Calculated properties

formula; case; functional; remark; result
freestanding Hf0.5Zr0.5O2 membrane with (110) faces and 6 cation layers, derived from the tetragonal P42/nmc polymorph; 3.6 x 3.6 x 5.2 Å reference cell for hkl, interleaved Hf and Zr planes, top and bottom surfaces each with 2 HF adsorbed per 26 Å² cell; r2SCAN on r2SCAN+rVV10 geometries; "not checked against measurements; the bare film is only metastable; it may have no barrier to the lower form; only metastable"; [E(slab + n HF) − E(bare slab) − n E(HF)]/n -2.479 eV
a free-standing (101) film of 8 cation layers cut from polar orthorhombic (Pca21) ZrO2; polar axis c, with 1 × (O replaced by N on the positive face and O replaced by F on the negative face) per 37 Å² cell; one-shot HSE06 on r2SCAN+rVV10 orbitals and geometries; "not checked against measurements; the bare film is only metastable"; "energy change from the bare film (per pair of charges put on the faces, taking up HF and NH3 and giving off H2O, negative if favorable) -0.570 eV; shift in bulk-based ionization potential from the bare-slab value (averaged over both surfaces) 0.16 eV"